{"compound": "Pb₅S₂Se₂Te", "space_group": "#8", "system": "Sn on the Pb site (next to 3 S and 3 Se), 1 in 15", "method": "DFT (PBEsol)", "substitution energy E_sub [eV]": 0.23}
{"compound": "Zr₄Nb₂C₃N₃", "space_group": "#12", "system": "Bi on the Zr site, 1 in 12", "method": "DFT (r2SCAN)", "substitution energy E_sub [eV]": 7.73}
{"compound": "NiCu₂Al", "space_group": "#123", "system": "Ge on the Al site, 1 in 8", "method": "hybrid DFT (HSE06)", "substitution energy E_sub [eV]": 0.75}
{"compound": "TaVN", "space_group": "#156", "system": "Nb on the Ta site, 1 in 9", "method": "r²SCAN+SOC", "substitution energy E_sub [eV]": 0.03}